1. monoclinic O2Zr, O vacancy paired with a Cl-on-O substitution (V_O–Cl_O), charge -2, spin 1/2, on the O site with 4 Zr at a mean 2.21 Å and the O site with 3 Zr at a mean 2.09 Å, about C1 symmetry, nucleus: Zr with 7 O at 2.06 to 2.25 Å, 3.44 Å from the atom with the most spin: hybrid DFT (HSE06) (remark: hardly checked against measurements for such a metal; much of the isotropic part may be the PAW potential's error; the isotropic part is numerically unsure by about 3 MHz; the orbital term is left out, and may be large; the isotropic part lacks core polarization) isotropic ⁹¹Zr HFCC -6.04 MHz
2. ordered Hf0.5Zr0.5O2 (#7), Sb-on-Hf substitution (Sb_Hf), polar orthorhombic phase, Hf and Zr in alternate (001) planes, charge -2, spin 1/2, about C1 symmetry, nucleus: Zr with 7 O at 2.13 to 2.35 Å, with the most spin: r2SCAN on HSE06 geometries (remark: hardly checked against measurements for such a metal; this charge is never the stable one; a lower, rearranged state exists; much of the isotropic part may be the PAW potential's error; the isotropic part is numerically unsure by about 3 MHz; the orbital term is left out, and may be large; the isotropic part lacks core polarization; in a test radical the isotropic part was over 25% off the all-electron value) isotropic ⁹¹Zr HFCC 38.0 MHz